Calculations on a vacancy of Hf next to interstitial H in HfO2 (Pca21) with hybrid DFT (HSE06) (remark: v_Hf–H_i(-5) may not be converged; v_Hf(-4) may not be converged; v_Hf can rearrange into a lower defect) yield a binding energy of the complex for (V_Hf-H_i)[5-] formed from V_Hf[4-] + H_i[1-] (positive if bound) of 0.16 eV.
With r2SCAN with HSE06 band edges, we obtain for an O dopant on an As site (O_As) in Zn2Sn2As3N (C2) (lattice site 2a (0 0.73 0), host decomposition products as atomic reservoirs) an energy of formation for net charge +1 with the electron chemical potential at the VBM of 0.81 eV and an energy of formation for net charge 0 with the electron chemical potential at the VBM of 1.08 eV.
With r2SCAN with HSE06 band edges, we obtain for a F dopant on an O site (F_O) in zincospiroffite (Zn2Te3O8) (Wyckoff position 8f (0.2, 0.39, 0.19)) a (1+/1-) defect level above the top of the valence band of 3.16 eV and a (1+/1-) defect level below the bottom of the conduction band of 1.60 eV.
Calculations on the LaPd4In2 (001) surface (I4/mmm) (outermost layer 2 In, subsurface LaPd4 and, on the other side, outermost layer LaPd4, subsurface 2 In) with DFT (r2SCAN) yield a mean specific surface energy of 1.18 J/m² and a mean direction-averaged surface stress (tensile positive) of 0.6 N/m.